Computed values

MeOH adsorbed on bare monoclinic HfO2(001), coverage 0.95 per nm², intact by r2SCAN+rVV10 (remark: the surface is metastable, as it has a lower form; at best metastable, as a reacted form is lower in r2SCAN+rVV10) → surface preparation energy (distortion to the adsorption geometry) 0.31 eV, ΔE_def of the adsorbate 0.12 eV, interaction term of the adsorption energy, with adsorbate and surface in their deformed geometries -2.24 eV, E_ads,nl (nonlocal dispersion part of the adsorption energy) -0.24 eV, change in zero-point vibrational energy on adsorption 0.06 eV, largest harmonic wavenumber of the adsorbed species 3183 cm^-1